Relaxed structures from a DFT study of interstitial Cl in BiSbTe3 (P2/m)

They can include metastable forms and reference structures, such as a clean host or a free molecule. Learned potentials proposed many of the starting structures, and made any amorphous part.

A periodic cell (Bi10ClSb10Te30, net moment 1 μB), relaxed in DD-RSH-CAM:
51
Lattice="-7.5259 8.6777 0.0044 5.0161 4.3389 10.3884 2.5098 8.6777 -10.3928" pbc="T T T"
Te 2.477 8.736 -10.367
Sb 0.938 10.868 -8.498
Bi -2.63 13.07 -8.344
Te -0.073 13.072 -6.771
Te -0.015 8.669 -6.734
Te -3.86 15.26 -6.688
Cl 2.634 11.335 -6.432
Te -1.188 6.488 -3.799
Te -1.208 10.853 -3.778
Te -1.259 15.226 -3.772
Te 2.391 8.691 -3.664
Te -5.118 13.049 -3.699
Te 2.376 13.098 -3.64
Bi -2.472 8.637 -2.052
Bi -2.505 12.983 -2.058
Sb 1.159 15.212 -2.06
Sb 1.231 6.476 -2.02
Sb -6.283 10.816 -2.041
Sb 1.217 10.835 -1.99
Bi 4.973 13.056 -1.956
Bi -2.549 17.346 -1.98
Te -3.746 10.832 -0.057
Te 0.037 4.297 0.029
Te -3.558 6.37 -0.048
Te 3.745 6.471 0.046
Te 0.017 8.684 0.015
Te 3.712 10.84 0.005
Te -0.016 13.064 -0.047
Te 3.664 15.238 -0.008
Te -0.047 17.43 -0.018
Bi -4.963 8.478 1.763
Sb -1.134 6.358 1.926
Sb -1.196 10.866 1.923
Sb 6.226 10.863 1.952
Bi 2.427 13.001 2.031
Sb -1.206 15.248 1.976
Bi 2.687 4.278 2.091
Bi 2.484 8.641 2.064
Te -2.446 8.753 3.606
Te 5.118 8.679 3.67
Te -2.266 13.102 3.651
Te 1.279 6.425 3.771
Te 1.178 10.837 3.757
Te 1.201 15.205 3.764
Te -4.871 10.401 3.977
Te 3.827 6.418 6.593
Te -0.095 8.72 6.716
Te -0.066 13.003 6.731
Te -3.577 10.919 6.901
Bi 2.567 8.608 8.269
Sb -1.189 10.831 8.532

A periodic cell (Bi10ClSb10Te30, charge -1), relaxed in DD-RSH-CAM:
51
Lattice="-7.5259 8.6777 0.0044 5.0161 4.3389 10.3884 2.5098 8.6777 -10.3928" pbc="T T T"
Sb 1.248 10.933 -8.437
Bi -2.556 12.968 -8.436
Te 0.134 8.644 -6.751
Te -3.948 15 -6.755
Te 0.036 13.061 -6.737
Cl -2.491 17.358 -5.211
Te -1.236 6.484 -3.758
Te -1.254 10.816 -3.746
Te -5.089 13.034 -3.651
Te 2.475 12.977 -3.669
Te 2.233 8.672 -3.617
Te -1.119 14.917 -3.637
Bi -2.481 17.319 -2.203
Sb 1.179 6.489 -1.982
Bi -2.515 8.648 -2.023
Sb -6.287 10.848 -1.963
Sb 1.214 10.825 -1.972
Bi 5.072 13.068 -1.963
Sb 1.263 15.102 -1.97
Bi -2.499 12.912 -1.942
Te 3.745 10.804 -0.127
Te -3.715 15.283 -0.085
Te -0.049 17.331 -0.08
Te -0.024 4.295 -0.035
Te 0.006 8.676 -0.01
Te 0.034 13.06 0.017
Te 3.762 15.192 -0.008
Te -3.743 6.548 0.119
Te -7.472 8.702 0.081
Te -3.807 10.742 0.08
Bi 2.504 4.435 1.932
Sb 6.269 10.79 1.913
Sb -1.204 6.526 1.951
Bi 2.521 8.703 2.01
Sb -1.17 10.864 1.962
Bi 2.556 13.019 2.014
Sb -1.232 15.181 1.956
Bi -5.038 8.71 2.219
Te 1.112 2.437 3.627
Te -2.211 8.682 3.595
Te -2.43 12.988 3.641
Te 1.262 6.538 3.728
Te 5.091 8.651 3.654
Te 1.244 10.868 3.737
Te 1.218 15.146 3.723
Te 3.803 6.55 6.655
Te -0.131 8.716 6.735
Te -0.074 13.038 6.719
Te -3.577 11.027 6.751
Bi 2.464 8.678 8.361
Sb -1.248 10.904 8.463
